Calculated properties

- a-Al2O3 with 7.2 F/nm², ligand transfer F* + Al(C2H5)3 → C2H5* + AlF(C2H5)2, which hands C2H5 to a top Al atom (originally bonded to 2 O and 2 F), in-plane supercell area: 1.11 nm2: r2SCAN+rVV10 (remark: not checked against measurements; one patch of a glass that a learned potential made; the surface is metastable, as it has a lower form) energy of the most strongly bound state found (relative to the separated reactants) -2.16 eV, reaction energy (from the most strongly bound state found to the separated products) 1.87 eV